Relaxed structures from a DFT study of these cases:
- a 2-atom Sb cluster on bare β-Si3N4(0001)
- a single Sb adatom on bare β-Si3N4(0001)
- a 3-atom Sb cluster on bare β-Si3N4(0001)
- a 4-atom Sb cluster on bare β-Si3N4(0001)
- a 5-atom Sb cluster on bare β-Si3N4(0001)
- a 6-atom Sb cluster on bare β-Si3N4(0001)

They can include metastable forms and reference structures, such as a clean host or a free molecule. Learned potentials proposed many of the starting structures, and made any amorphous part.

A slab (H18N60Sb5Si45, net moment 1 μB), relaxed in r2SCAN+rVV10 with the first 60 atoms held:
128
Lattice="13.1581 0 0 -6.5791 11.3953 0 0 0 25.8" pbc="T T F"
H 10.907 0.976 2
H 6.859 1.36 2
H 1.971 1.461 2
H 4.328 4.775 2
H 0.28 5.159 2
H 8.55 5.26 2
H -2.251 8.573 2
H 6.859 8.957 2
H 1.971 9.058 2
H 4.547 1.866 2.36
H -0.658 2.726 2.36
H 9.269 3.005 2.36
H -2.032 5.664 2.36
H 5.922 6.525 2.36
H 2.69 6.803 2.36
H 4.547 9.463 2.36
H -0.657 10.323 2.36
H -3.889 10.601 2.36
N 8.772 0 3.197
Si 10.487 0.212 3.197
Si 7.731 1.379 3.197
Si 1.52 2.207 3.197
N -0.204 2.392 3.197
N 4.609 2.426 3.197
N 8.752 2.779 3.197
N 2.193 3.798 3.197
Si 3.908 4.011 3.197
Si 1.152 5.177 3.197
Si 8.099 6.006 3.197
N -1.97 6.225 3.197
N 6.376 6.19 3.197
N 2.173 6.577 3.197
N -4.386 7.597 3.197
Si -2.672 7.809 3.197
Si 7.731 8.975 3.197
Si 1.52 9.804 3.197
N -0.204 9.989 3.197
N 4.609 10.023 3.197
N -4.406 10.375 3.197
N 4.386 0 4.649
N 10.985 1.02 4.649
N 1.97 1.372 4.649
N 6.782 1.406 4.649
Si 5.059 1.591 4.649
Si -1.152 2.42 4.649
Si 9.251 3.586 4.649
N -2.193 3.798 4.649
N 4.406 4.818 4.649
N 0.203 5.205 4.649
N 8.549 5.171 4.649
Si -1.52 5.39 4.649
Si 5.427 6.218 4.649
Si 2.672 7.384 4.649
N 4.386 7.597 4.649
N -2.173 8.617 4.649
N 1.97 8.969 4.649
N 6.782 9.003 4.649
Si 5.059 9.188 4.649
Si -1.152 10.017 4.649
Si -3.908 11.183 4.649
Si -2.689 7.803 6.048
Si 10.495 0.189 6.097
Si 7.739 1.385 6.066
Si 1.504 2.198 6.107
N -0.227 2.372 6.108
N 4.66 2.423 6.112
N 8.745 2.794 6.104
N 2.205 3.781 6.121
Si 3.925 3.998 6.085
Si 1.179 5.187 6.097
Si 8.047 6.006 6.104
N -1.953 6.236 6.087
N 6.332 6.158 6.125
N 2.159 6.611 6.113
N 8.764 7.592 6.119
Si 7.733 8.989 6.092
Si 1.507 9.787 6.083
N -0.218 9.959 6.109
N 4.627 10.009 6.121
N -4.398 10.384 6.097
N 2.185 11.391 6.13
N 10.897 1.044 7.542
Si 9.239 3.651 7.542
N 0.207 5.073 7.513
N 8.606 5.232 7.54
Si -1.467 5.385 7.519
N -2.269 8.672 7.499
N 6.797 8.943 7.531
N 4.407 0.017 7.59
N 1.954 1.368 7.559
N 6.824 1.372 7.559
Si 5.065 1.617 7.644
Si -1.188 2.42 7.561
N 10.949 3.821 7.616
N 4.306 4.833 7.561
N 2.06 9.021 7.557
Si 5.069 9.143 7.595
Si -1.149 10.022 7.62
Si -3.88 11.184 7.567
Si 5.434 6.188 7.689
Si 2.643 7.332 7.681
N 4.371 7.576 7.669
Si -2.819 7.677 8.725
Si 7.965 1.405 8.787
Si 3.746 3.784 8.784
Si 1.368 9.963 8.774
N -1.839 6.365 8.9
N -0.275 2.312 9.002
N 4.584 2.423 9.03
N 8.735 2.843 9.007
Si 1.107 5.196 9.02
N 6.4 6.142 9.044
N 2.065 6.532 9.022
Si 7.715 8.953 8.998
N -0.218 9.995 9.022
N 4.745 10.082 9.026
N -4.36 10.302 8.959
Si 10.602 0.225 9.051
Si 1.424 2.096 9.056
Si 8.021 5.901 9.068
N 8.806 0.002 9.265
N 2.103 3.73 9.269
N 8.767 7.557 9.27
Sb 1.817 0.056 10.687
Sb 11.777 1.832 10.721
Sb 9.279 4.071 10.728
Sb -1.196 5.496 10.676
Sb 5.953 9.695 10.732

A slab (H18N60Sb5Si45, net moment 1 μB), relaxed in r2SCAN+rVV10 with the first 60 atoms held:
128
Lattice="13.1581 0 0 -6.5791 11.3953 0 0 0 25.8" pbc="T T F"
H 10.907 0.976 2
H 6.859 1.36 2
H 1.971 1.461 2
H 4.328 4.775 2
H 0.28 5.159 2
H 8.55 5.26 2
H -2.251 8.573 2
H 6.859 8.957 2
H 1.971 9.058 2
H 4.547 1.866 2.36
H -0.658 2.726 2.36
H 9.269 3.005 2.36
H -2.032 5.664 2.36
H 5.922 6.525 2.36
H 2.69 6.803 2.36
H 4.547 9.463 2.36
H -0.657 10.323 2.36
H -3.889 10.601 2.36
N 8.772 0 3.197
Si 10.487 0.212 3.197
Si 7.731 1.379 3.197
Si 1.52 2.207 3.197
N -0.204 2.392 3.197
N 4.609 2.426 3.197
N 8.752 2.779 3.197
N 2.193 3.798 3.197
Si 3.908 4.011 3.197
Si 1.152 5.177 3.197
Si 8.099 6.006 3.197
N -1.97 6.225 3.197
N 6.376 6.19 3.197
N 2.173 6.577 3.197
N -4.386 7.597 3.197
Si -2.672 7.809 3.197
Si 7.731 8.975 3.197
Si 1.52 9.804 3.197
N -0.204 9.989 3.197
N 4.609 10.023 3.197
N -4.406 10.375 3.197
N 4.386 0 4.649
N 10.985 1.02 4.649
N 1.97 1.372 4.649
N 6.782 1.406 4.649
Si 5.059 1.591 4.649
Si -1.152 2.42 4.649
Si 9.251 3.586 4.649
N -2.193 3.798 4.649
N 4.406 4.818 4.649
N 0.203 5.205 4.649
N 8.549 5.171 4.649
Si -1.52 5.39 4.649
Si 5.427 6.218 4.649
Si 2.672 7.384 4.649
N 4.386 7.597 4.649
N -2.173 8.617 4.649
N 1.97 8.969 4.649
N 6.782 9.003 4.649
Si 5.059 9.188 4.649
Si -1.152 10.017 4.649
Si -3.908 11.183 4.649
Si 10.487 0.191 6.066
Si 7.735 1.389 6.097
Si 1.499 2.214 6.071
N -0.23 2.358 6.113
N 4.629 2.425 6.108
N 8.75 2.79 6.103
N 2.196 3.81 6.121
Si 3.924 4.005 6.114
Si 1.168 5.205 6.07
Si 8.08 6.007 6.093
N -1.932 6.211 6.113
N 6.356 6.174 6.099
N 2.169 6.619 6.118
N -4.381 7.597 6.118
Si -2.658 7.783 6.071
Si 7.748 8.998 6.08
Si 1.486 9.798 6.074
N -0.234 9.964 6.113
N 4.647 10.02 6.106
N -4.415 10.414 6.112
N 2.185 11.382 6.119
N 10.867 1.053 7.533
N 2.036 1.437 7.537
N 6.805 1.374 7.542
N 0.23 5.129 7.536
N 8.571 5.195 7.527
N -2.239 8.63 7.532
N 6.811 8.938 7.546
N 4.383 0.007 7.616
Si 5.074 1.585 7.573
Si -1.171 2.395 7.633
Si 9.25 3.594 7.572
N 10.961 3.792 7.617
N 4.389 4.811 7.587
Si -1.498 5.379 7.632
Si 5.42 6.218 7.574
Si 2.666 7.405 7.643
N 4.392 7.604 7.626
N 2.01 9.027 7.551
Si 5.085 9.203 7.622
Si -1.171 10.005 7.63
Si -3.923 11.196 7.64
Si 1.329 2.367 8.763
Si 1.376 5.226 8.78
Si -2.697 7.59 8.787
Si 7.937 9.033 8.832
Si 1.339 9.977 8.788
Si 3.808 11.388 8.763
N 6.449 6.245 8.945
N -0.251 2.342 9.033
N 4.693 2.449 9.025
N 8.675 2.835 9.021
Si 8.121 5.943 9.024
N -1.922 6.205 9.033
N 2.185 6.591 9.037
N -0.246 9.967 9.035
N 4.608 10.02 9.012
N -4.404 10.405 9.038
Si 7.66 1.458 9.062
Si 3.987 4.003 9.092
N 2.186 3.774 9.212
N -4.345 7.591 9.233
N 8.745 0.021 9.256
Sb 5.8 7.337 10.597
Sb 5.602 1.438 10.66
Sb 8.962 4.13 10.677
Sb 4.259 5.141 11.413
Sb 6.555 3.643 12.207

A slab (H18N60Sb5Si45, net moment 1 μB), relaxed in PBEsol with the first 60 atoms held:
128
Lattice="13.1581 0 0 -6.5791 11.3953 0 0 0 25.8" pbc="T T F"
H 10.907 0.976 2
H 6.859 1.36 2
H 1.971 1.461 2
H 4.328 4.775 2
H 0.28 5.159 2
H 8.55 5.26 2
H -2.251 8.573 2
H 6.859 8.957 2
H 1.971 9.058 2
H 4.547 1.866 2.36
H -0.658 2.726 2.36
H 9.269 3.005 2.36
H -2.032 5.664 2.36
H 5.922 6.525 2.36
H 2.69 6.803 2.36
H 4.547 9.463 2.36
H -0.657 10.323 2.36
H -3.889 10.601 2.36
N 8.772 0 3.197
Si 10.487 0.212 3.197
Si 7.731 1.379 3.197
Si 1.52 2.207 3.197
N -0.204 2.392 3.197
N 4.609 2.426 3.197
N 8.752 2.779 3.197
N 2.193 3.798 3.197
Si 3.908 4.011 3.197
Si 1.152 5.177 3.197
Si 8.099 6.006 3.197
N -1.97 6.225 3.197
N 6.376 6.19 3.197
N 2.173 6.577 3.197
N -4.386 7.597 3.197
Si -2.672 7.809 3.197
Si 7.731 8.975 3.197
Si 1.52 9.804 3.197
N -0.204 9.989 3.197
N 4.609 10.023 3.197
N -4.406 10.375 3.197
N 4.386 0 4.649
N 10.985 1.02 4.649
N 1.97 1.372 4.649
N 6.782 1.406 4.649
Si 5.059 1.591 4.649
Si -1.152 2.42 4.649
Si 9.251 3.586 4.649
N -2.193 3.798 4.649
N 4.406 4.818 4.649
N 0.203 5.205 4.649
N 8.549 5.171 4.649
Si -1.52 5.39 4.649
Si 5.427 6.218 4.649
Si 2.672 7.384 4.649
N 4.386 7.597 4.649
N -2.173 8.617 4.649
N 1.97 8.969 4.649
N 6.782 9.003 4.649
Si 5.059 9.188 4.649
Si -1.152 10.017 4.649
Si -3.908 11.183 4.649
Si 10.496 0.196 6.106
Si 7.733 1.381 6.074
Si 1.51 2.193 6.116
N -0.224 2.37 6.113
N 4.66 2.424 6.118
N 8.74 2.795 6.11
N 2.207 3.779 6.134
Si 3.927 4.003 6.092
Si 1.175 5.183 6.103
Si 8.051 6.002 6.112
N -1.952 6.24 6.092
N 6.333 6.157 6.131
N 2.158 6.609 6.118
N 8.763 7.592 6.134
Si -2.69 7.809 6.056
Si 7.727 8.987 6.102
Si 1.512 9.783 6.091
N -0.216 9.958 6.114
N 4.627 10.012 6.126
N -4.401 10.383 6.104
N 2.185 11.39 6.148
N 0.2 5.065 7.521
Si -1.476 5.391 7.53
N -2.269 8.681 7.508
N 6.789 8.942 7.544
N 4.407 0.015 7.602
N 10.896 1.054 7.555
N 1.959 1.362 7.571
N 6.814 1.372 7.568
Si -1.18 2.428 7.572
Si 9.236 3.642 7.554
N 10.946 3.823 7.628
N 4.311 4.842 7.57
N 8.61 5.232 7.553
N 2.071 9.013 7.564
Si 5.057 9.146 7.606
Si -1.138 10.027 7.631
Si -3.881 11.171 7.582
Si 5.052 1.622 7.656
Si 5.445 6.195 7.701
Si 2.642 7.316 7.691
N 4.37 7.574 7.681
Si -2.831 7.682 8.736
Si 7.965 1.391 8.795
Si 3.737 3.79 8.792
Si 1.376 9.963 8.783
N -1.832 6.374 8.922
N -0.267 2.319 9.018
N 8.726 2.841 9.027
Si 1.093 5.189 9.037
N 2.065 6.526 9.046
Si 7.698 8.942 9.023
N -0.216 10.004 9.046
N 4.735 10.083 9.043
N -4.361 10.29 8.984
Si 10.606 0.24 9.074
Si 1.436 2.091 9.075
N 4.568 2.418 9.055
Si 8.028 5.891 9.092
N 6.402 6.157 9.071
N 2.098 3.731 9.301
N 8.761 7.551 9.31
N 2.235 11.392 9.3
Sb 1.793 0.051 10.705
Sb 11.795 1.843 10.74
Sb 9.303 4.053 10.742
Sb -1.197 5.469 10.684
Sb 5.935 9.711 10.752

A slab (H18N60Sb5Si45, net moment 1 μB), relaxed in rev-vdW-DF2 with the first 60 atoms held:
128
Lattice="13.1581 0 0 -6.5791 11.3953 0 0 0 25.8" pbc="T T F"
H 10.907 0.976 2
H 6.859 1.36 2
H 1.971 1.461 2
H 4.328 4.775 2
H 0.28 5.159 2
H 8.55 5.26 2
H -2.251 8.573 2
H 6.859 8.957 2
H 1.971 9.058 2
H 4.547 1.866 2.36
H -0.658 2.726 2.36
H 9.269 3.005 2.36
H -2.032 5.664 2.36
H 5.922 6.525 2.36
H 2.69 6.803 2.36
H 4.547 9.463 2.36
H -0.657 10.323 2.36
H -3.889 10.601 2.36
N 8.772 0 3.197
Si 10.487 0.212 3.197
Si 7.731 1.379 3.197
Si 1.52 2.207 3.197
N -0.204 2.392 3.197
N 4.609 2.426 3.197
N 8.752 2.779 3.197
N 2.193 3.798 3.197
Si 3.908 4.011 3.197
Si 1.152 5.177 3.197
Si 8.099 6.006 3.197
N -1.97 6.225 3.197
N 6.376 6.19 3.197
N 2.173 6.577 3.197
N -4.386 7.597 3.197
Si -2.672 7.809 3.197
Si 7.731 8.975 3.197
Si 1.52 9.804 3.197
N -0.204 9.989 3.197
N 4.609 10.023 3.197
N -4.406 10.375 3.197
N 4.386 0 4.649
N 10.985 1.02 4.649
N 1.97 1.372 4.649
N 6.782 1.406 4.649
Si 5.059 1.591 4.649
Si -1.152 2.42 4.649
Si 9.251 3.586 4.649
N -2.193 3.798 4.649
N 4.406 4.818 4.649
N 0.203 5.205 4.649
N 8.549 5.171 4.649
Si -1.52 5.39 4.649
Si 5.427 6.218 4.649
Si 2.672 7.384 4.649
N 4.386 7.597 4.649
N -2.173 8.617 4.649
N 1.97 8.969 4.649
N 6.782 9.003 4.649
Si 5.059 9.188 4.649
Si -1.152 10.017 4.649
Si -3.908 11.183 4.649
Si 10.499 0.198 6.113
Si 7.735 1.385 6.08
Si 1.508 2.192 6.122
N -0.228 2.37 6.121
N 4.659 2.422 6.124
N 8.746 2.796 6.115
N 2.206 3.78 6.137
Si 3.928 4.002 6.099
Si 1.173 5.185 6.111
Si 8.051 5.999 6.119
N -1.952 6.234 6.1
N 6.331 6.157 6.137
N 2.158 6.612 6.125
N 8.762 7.59 6.135
Si -2.689 7.806 6.061
Si 7.727 8.988 6.106
Si 1.511 9.785 6.096
N -0.218 9.959 6.12
N 4.63 10.012 6.131
N -4.4 10.385 6.109
N 2.187 11.392 6.146
N 0.208 5.072 7.54
Si -1.47 5.392 7.545
N -2.271 8.675 7.517
N 4.405 0.016 7.61
N 10.896 1.049 7.571
N 1.956 1.366 7.584
N 6.818 1.366 7.576
Si -1.178 2.423 7.589
Si 9.235 3.642 7.567
N 10.948 3.823 7.645
N 4.31 4.839 7.582
N 8.604 5.231 7.567
N 6.794 8.945 7.555
N 2.063 9.019 7.576
Si 5.062 9.151 7.617
Si -1.143 10.023 7.639
Si -3.886 11.175 7.592
Si 5.058 1.621 7.666
Si 5.441 6.195 7.71
Si 2.641 7.327 7.701
N 4.371 7.578 7.685
Si 7.943 1.392 8.831
Si 3.76 3.798 8.829
Si -2.817 7.694 8.769
Si 1.37 9.943 8.82
N -1.831 6.374 8.94
N -0.264 2.317 9.039
N 8.728 2.834 9.044
Si 7.7 8.942 9.039
N -4.365 10.295 8.998
Si 10.605 0.238 9.096
Si 1.442 2.094 9.098
N 4.584 2.415 9.074
Si 1.102 5.201 9.063
Si 8.02 5.887 9.113
N 6.393 6.156 9.088
N 2.07 6.545 9.067
N -0.227 9.998 9.064
N 4.741 10.082 9.063
N 2.112 3.738 9.319
N 8.766 7.55 9.324
N 2.225 11.388 9.317
Sb 1.827 0.053 10.746
Sb -1.182 5.503 10.732
Sb 11.791 1.841 10.779
Sb 9.274 4.056 10.787
Sb 5.933 9.663 10.789

A slab (H18N60Sb5Si45, net moment 1 μB), relaxed in PBEsol with the first 60 atoms held:
128
Lattice="13.1581 0 0 -6.5791 11.3953 0 0 0 25.8" pbc="T T F"
H 10.907 0.976 2
H 6.859 1.36 2
H 1.971 1.461 2
H 4.328 4.775 2
H 0.28 5.159 2
H 8.55 5.26 2
H -2.251 8.573 2
H 6.859 8.957 2
H 1.971 9.058 2
H 4.547 1.866 2.36
H -0.658 2.726 2.36
H 9.269 3.005 2.36
H -2.032 5.664 2.36
H 5.922 6.525 2.36
H 2.69 6.803 2.36
H 4.547 9.463 2.36
H -0.657 10.323 2.36
H -3.889 10.601 2.36
N 8.772 0 3.197
Si 10.487 0.212 3.197
Si 7.731 1.379 3.197
Si 1.52 2.207 3.197
N -0.204 2.392 3.197
N 4.609 2.426 3.197
N 8.752 2.779 3.197
N 2.193 3.798 3.197
Si 3.908 4.011 3.197
Si 1.152 5.177 3.197
Si 8.099 6.006 3.197
N -1.97 6.225 3.197
N 6.376 6.19 3.197
N 2.173 6.577 3.197
N -4.386 7.597 3.197
Si -2.672 7.809 3.197
Si 7.731 8.975 3.197
Si 1.52 9.804 3.197
N -0.204 9.989 3.197
N 4.609 10.023 3.197
N -4.406 10.375 3.197
N 4.386 0 4.649
N 10.985 1.02 4.649
N 1.97 1.372 4.649
N 6.782 1.406 4.649
Si 5.059 1.591 4.649
Si -1.152 2.42 4.649
Si 9.251 3.586 4.649
N -2.193 3.798 4.649
N 4.406 4.818 4.649
N 0.203 5.205 4.649
N 8.549 5.171 4.649
Si -1.52 5.39 4.649
Si 5.427 6.218 4.649
Si 2.672 7.384 4.649
N 4.386 7.597 4.649
N -2.173 8.617 4.649
N 1.97 8.969 4.649
N 6.782 9.003 4.649
Si 5.059 9.188 4.649
Si -1.152 10.017 4.649
Si -3.908 11.183 4.649
Si 10.485 0.195 6.074
Si 7.728 1.387 6.107
Si 1.504 2.211 6.079
N -0.227 2.356 6.119
N 4.628 2.427 6.113
N 8.751 2.786 6.108
N 2.194 3.81 6.137
Si 3.924 4.011 6.119
Si 1.163 5.204 6.079
Si 8.087 6.005 6.098
N -1.931 6.213 6.119
N 6.36 6.173 6.102
N 2.167 6.62 6.127
N -4.379 7.598 6.13
Si -2.657 7.789 6.079
Si 7.745 8.996 6.09
Si 1.488 9.794 6.083
N -0.234 9.967 6.121
N 4.641 10.019 6.112
N -4.415 10.413 6.118
N 2.183 11.381 6.137
N 10.869 1.058 7.543
N 2.045 1.432 7.546
N 0.221 5.131 7.549
N 8.586 5.19 7.53
N -2.234 8.64 7.543
N 6.798 8.937 7.548
N 4.377 0.01 7.635
N 6.798 1.373 7.558
Si 5.064 1.592 7.589
Si -1.159 2.398 7.644
Si 9.255 3.583 7.582
N 10.966 3.79 7.627
N 4.387 4.821 7.589
Si -1.512 5.384 7.643
Si 5.43 6.223 7.58
N 4.391 7.603 7.644
N 2.009 9.021 7.566
Si 5.076 9.207 7.632
Si -1.165 10.017 7.644
Si 2.664 7.395 7.659
Si -3.93 11.18 7.656
Si 1.334 2.367 8.773
Si 1.377 5.217 8.792
Si -2.71 7.598 8.796
Si 1.339 9.989 8.8
Si 3.803 11.388 8.773
Si 7.891 9.028 8.876
N 4.691 2.465 9.046
N 8.681 2.836 9.044
Si 8.146 5.934 9.035
N 6.466 6.231 8.95
N 4.602 10.011 9.043
Si 7.651 1.462 9.087
N -0.252 2.345 9.062
Si 3.988 4.028 9.104
N -1.945 6.197 9.059
N 2.196 6.584 9.07
N -0.253 9.993 9.069
N -4.416 10.398 9.063
N 2.191 3.772 9.25
N 8.744 0.03 9.294
N -4.354 7.591 9.258
Sb 5.895 7.39 10.576
Sb 5.599 1.478 10.688
Sb 8.96 4.132 10.695
Sb 4.234 5.262 11.371
Sb 6.515 3.742 12.195

A slab (H18N60Sb5Si45, net moment 1 μB), relaxed in rev-vdW-DF2 with the first 60 atoms held:
128
Lattice="13.1581 0 0 -6.5791 11.3953 0 0 0 25.8" pbc="T T F"
H 10.907 0.976 2
H 6.859 1.36 2
H 1.971 1.461 2
H 4.328 4.775 2
H 0.28 5.159 2
H 8.55 5.26 2
H -2.251 8.573 2
H 6.859 8.957 2
H 1.971 9.058 2
H 4.547 1.866 2.36
H -0.658 2.726 2.36
H 9.269 3.005 2.36
H -2.032 5.664 2.36
H 5.922 6.525 2.36
H 2.69 6.803 2.36
H 4.547 9.463 2.36
H -0.657 10.323 2.36
H -3.889 10.601 2.36
N 8.772 0 3.197
Si 10.487 0.212 3.197
Si 7.731 1.379 3.197
Si 1.52 2.207 3.197
N -0.204 2.392 3.197
N 4.609 2.426 3.197
N 8.752 2.779 3.197
N 2.193 3.798 3.197
Si 3.908 4.011 3.197
Si 1.152 5.177 3.197
Si 8.099 6.006 3.197
N -1.97 6.225 3.197
N 6.376 6.19 3.197
N 2.173 6.577 3.197
N -4.386 7.597 3.197
Si -2.672 7.809 3.197
Si 7.731 8.975 3.197
Si 1.52 9.804 3.197
N -0.204 9.989 3.197
N 4.609 10.023 3.197
N -4.406 10.375 3.197
N 4.386 0 4.649
N 10.985 1.02 4.649
N 1.97 1.372 4.649
N 6.782 1.406 4.649
Si 5.059 1.591 4.649
Si -1.152 2.42 4.649
Si 9.251 3.586 4.649
N -2.193 3.798 4.649
N 4.406 4.818 4.649
N 0.203 5.205 4.649
N 8.549 5.171 4.649
Si -1.52 5.39 4.649
Si 5.427 6.218 4.649
Si 2.672 7.384 4.649
N 4.386 7.597 4.649
N -2.173 8.617 4.649
N 1.97 8.969 4.649
N 6.782 9.003 4.649
Si 5.059 9.188 4.649
Si -1.152 10.017 4.649
Si -3.908 11.183 4.649
Si 10.487 0.194 6.08
Si 7.728 1.388 6.112
Si 1.502 2.211 6.085
N -0.231 2.358 6.125
N 4.63 2.425 6.12
N 8.748 2.791 6.114
N 2.194 3.811 6.135
Si 3.926 4.011 6.129
Si 1.163 5.205 6.085
Si 8.083 6.002 6.108
N -1.932 6.21 6.126
N 6.355 6.173 6.112
N 2.17 6.62 6.131
N -4.38 7.596 6.131
Si -2.656 7.787 6.085
Si 7.744 8.996 6.093
Si 1.488 9.793 6.088
N -0.236 9.963 6.126
N 4.646 10.018 6.119
N -4.413 10.413 6.124
N 2.184 11.381 6.135
N 4.382 0.007 7.639
N 10.866 1.053 7.555
N 2.037 1.436 7.559
N 6.804 1.371 7.57
Si 5.071 1.591 7.598
Si 9.245 3.587 7.596
N 10.96 3.791 7.637
N 4.386 4.812 7.612
N 0.225 5.128 7.558
N 8.571 5.195 7.555
Si 5.427 6.217 7.6
N 4.392 7.603 7.65
N -2.238 8.632 7.556
N 6.81 8.935 7.567
N 2.011 9.024 7.574
Si 5.084 9.206 7.642
Si -1.166 2.394 7.654
Si -1.505 5.382 7.653
Si 2.664 7.398 7.666
Si -1.166 10.007 7.652
Si -3.926 11.191 7.662
Si 1.33 2.355 8.806
Si 1.362 5.226 8.823
Si -2.692 7.599 8.831
Si 1.343 9.963 8.834
Si 3.818 11.393 8.807
Si 7.925 9.037 8.876
N 6.443 6.242 8.992
Si 7.652 1.454 9.106
N -0.261 2.343 9.078
N 4.691 2.448 9.066
N 8.681 2.829 9.061
Si 3.99 4.013 9.136
Si 8.123 5.935 9.069
N -1.929 6.192 9.078
N 2.192 6.591 9.082
N -0.255 9.977 9.082
N 4.613 10.009 9.057
N -4.398 10.412 9.083
N 8.748 0.016 9.308
N 2.182 3.773 9.263
N -4.347 7.594 9.281
Sb 5.794 7.362 10.648
Sb 5.59 1.412 10.711
Sb 8.99 4.127 10.728
Sb 4.236 5.154 11.472
Sb 6.555 3.644 12.274

A slab (H18N60Sb6Si45), relaxed in r2SCAN+rVV10 with the first 60 atoms held:
129
Lattice="13.1581 0 0 -6.5791 11.3953 0 0 0 25.8" pbc="T T F"
H 10.907 0.976 2
H 6.859 1.36 2
H 1.971 1.461 2
H 4.328 4.775 2
H 0.28 5.159 2
H 8.55 5.26 2
H -2.251 8.573 2
H 6.859 8.957 2
H 1.971 9.058 2
H 4.547 1.866 2.36
H -0.658 2.726 2.36
H 9.269 3.005 2.36
H -2.032 5.664 2.36
H 5.922 6.525 2.36
H 2.69 6.803 2.36
H 4.547 9.463 2.36
H -0.657 10.323 2.36
H -3.889 10.601 2.36
N 8.772 0 3.197
Si 10.487 0.212 3.197
Si 7.731 1.379 3.197
Si 1.52 2.207 3.197
N -0.204 2.392 3.197
N 4.609 2.426 3.197
N 8.752 2.779 3.197
N 2.193 3.798 3.197
Si 3.908 4.011 3.197
Si 1.152 5.177 3.197
Si 8.099 6.006 3.197
N -1.97 6.225 3.197
N 6.376 6.19 3.197
N 2.173 6.577 3.197
N -4.386 7.597 3.197
Si -2.672 7.809 3.197
Si 7.731 8.975 3.197
Si 1.52 9.804 3.197
N -0.204 9.989 3.197
N 4.609 10.023 3.197
N -4.406 10.375 3.197
N 4.386 0 4.649
N 10.985 1.02 4.649
N 1.97 1.372 4.649
N 6.782 1.406 4.649
Si 5.059 1.591 4.649
Si -1.152 2.42 4.649
Si 9.251 3.586 4.649
N -2.193 3.798 4.649
N 4.406 4.818 4.649
N 0.203 5.205 4.649
N 8.549 5.171 4.649
Si -1.52 5.39 4.649
Si 5.427 6.218 4.649
Si 2.672 7.384 4.649
N 4.386 7.597 4.649
N -2.173 8.617 4.649
N 1.97 8.969 4.649
N 6.782 9.003 4.649
Si 5.059 9.188 4.649
Si -1.152 10.017 4.649
Si -3.908 11.183 4.649
N 8.777 0.01 6.119
Si 10.5 0.206 6.111
Si 7.742 1.4 6.071
Si 1.486 2.203 6.076
N -0.235 2.365 6.118
N 4.646 2.424 6.108
N 8.734 2.819 6.112
N 2.179 3.795 6.129
Si 3.908 3.988 6.069
Si 1.155 5.201 6.103
Si 8.077 6.005 6.072
N 6.352 6.144 6.108
N -1.958 6.212 6.101
N 2.177 6.597 6.109
N 8.763 7.598 6.114
Si -2.671 7.79 6.083
Si 7.753 9.01 6.086
Si 1.509 9.811 6.094
N -0.217 9.972 6.111
N 4.629 10.018 6.097
N -4.412 10.425 6.114
N 6.798 1.317 7.539
N 4.301 4.845 7.535
N 8.604 5.234 7.55
N -2.233 8.618 7.522
N 2.008 9.002 7.536
N 6.815 8.962 7.542
Si 5.091 9.153 7.533
N 4.394 0.013 7.599
N 10.942 0.996 7.592
N 2.007 1.444 7.558
Si 5.074 1.601 7.633
Si -1.178 2.391 7.635
Si 9.238 3.597 7.638
N 10.962 3.786 7.591
N 0.229 5.232 7.571
Si -1.522 5.363 7.568
Si 5.423 6.182 7.622
Si 2.71 7.413 7.563
N 4.413 7.584 7.561
Si -1.19 10.008 7.569
Si -3.904 11.206 7.64
Si 7.973 1.398 8.757
Si 1.35 2.418 8.788
Si 3.819 3.8 8.777
Si 7.92 6.199 8.77
Si 7.853 9.089 8.925
N 4.631 9.991 8.943
N -0.238 2.43 9.045
N 4.601 2.422 9.024
N 8.77 2.769 9.024
N -2.013 6.221 8.969
N 6.333 6.174 9.033
N 2.25 6.646 9.034
Si -2.675 7.805 8.982
Si 1.472 9.745 9.011
N -0.238 9.851 9.008
N -4.354 10.4 9.024
Si 10.505 0.16 9.062
Si 1.139 5.342 9.053
N 8.75 7.612 9.25
N 2.16 11.344 9.203
N 2.166 3.865 9.271
Sb 5.872 9.713 10.575
Sb -0.829 6.03 10.691
Sb -1.212 9.065 10.698
Sb 2.027 7.914 10.776
Sb 11.484 0.823 11.356
Sb 3.927 9.558 12.486
